First-principles data

Task: estimate the DD-PBE0 on HSE06 geometries result for a substitutional aluminum impurity at the boron site in h-boron nitride (P63/mmc, hexagonal) (at the measured lattice, charge -1, spin 1/2, about Cs symmetry, nucleus: N with 3 B at 1.43 to 1.49 Å, 1.49 Å from the atom with the most spin, mean of 2 alike) (remark: this charge is never the stable one).
Answer: isotropic ¹⁴N hyperfine coupling a 10.1 MHz, axial ¹⁴N hyperfine coupling b (A∥ = a + 2b) 2.13 MHz, quadrupole coupling eQVzz/h of ¹⁴N -0.55 MHz and net spin on the atom (in its Voronoi cell) 0.044 electrons

Task: estimate the DD-PBE0 on HSE06 geometries result for a substitutional tungsten impurity at the aluminum site in wurtzite aluminium nitride (charge +2, spin 1/2, about Cs symmetry, nucleus: N with 1 W at 1.96 Å and 3 Al at 1.96 Å, 1.96 Å from the atom with the most spin).
Answer: isotropic ¹⁴N hyperfine coupling a -2.48 MHz, axial ¹⁴N hyperfine coupling b (A∥ = a + 2b) 3.32 MHz, quadrupole coupling eQVzz/h of ¹⁴N -0.82 MHz and net spin on the atom (in its Voronoi cell) 0.064 electrons